With r2SCAN+rVV10, we obtain for the surface obtained from bare rutile GeO₂(110) by removing 2.8 O per nm² and incorporating 2 Br for every O lost (A = 1.07 nm² per surface cell) (remark: sensitive to the slab's thickness) a mean net atomic charge (Bader) of added Br with 2 Ge neighbors of -0.39 e and a mean Br-Ge bond distance for added Br coordinated to 2 Ge of 2.458 Å.